formula	symmetry	functional	d ln μ/d ln V of the magnetic moment μ	B [GPa]
ScCo2Ga	Fm-3m	DFT (r2SCAN)	4.64	108
Mn₉NbTa₂	P1	DFT (r2SCAN)	1.94	100
Ta₂HfTe₆	C2/m	r²SCAN+rVV10	6.18	28.8
NaFe(SO₄)F·2H₂O	P2₁/m	r²SCAN+U	0.01	42.4
In₂Cu₄TiMg	P4/mmm	DFT (r2SCAN)	2.36	107
VS2	P63mc	r²SCAN+rVV10	0.56	35.7
EuGe₂	Cmmm	DFT (r2SCAN)	0.05	47.6
InEu₃P₃	Pnma	r²SCAN+rVV10	0.01	48.6
Ni₃Lu₂B₆	Cmmm	DFT (r2SCAN)	12.3	202
Ti₂Zr	Cmcm	DFT (r2SCAN)	22.3	88.5
NbCrSe₄	P-6m2	r²SCAN+rVV10	0.51	33.4
Pd₃MnZr₄	P4/mmm	DFT (r2SCAN)	1.35	123
MnCo2ZnN	P4/mmm	DFT (r2SCAN)	1.04	178
CuAgF₃	Imma	DFT (r2SCAN)	0.03	103
BiSn₂Sr₅	I4/mcm	DFT (r2SCAN)	-0.16	29.1
BaCa3Rh	P63/mmc	DFT (r2SCAN)	-1.06	15.1